First-principles data

crystal & space group & system & method & harmonic mean of the directional hole effective masses [mₑ] \\
\hline
HfSeHBr & R3m & sheet, 2 layers & r2SCAN+D3(BJ) & 0.549 \\